DFT results

PBEsol gives the (11-20) surface of MgZnTe2 [R3m] (6.6 Å film) a valence band maximum below the vacuum level of 5.44 eV.